Computed values

## cotunnite-type SnCl₂, +4.5% isotropic strain within the (100) plane
GLLB-SC results
hole mass (harmonic mean over directions): 1.160 m_e

## Y9Sc2InN12 (space group C2/m), +2% uniaxial strain along [001]
PBE results
hole mass (harmonic mean over directions): 0.441 m_e
energy relative to the unstrained cell: 5.043 meV/atom
uniaxial stress, positive in tension: 5.868 GPa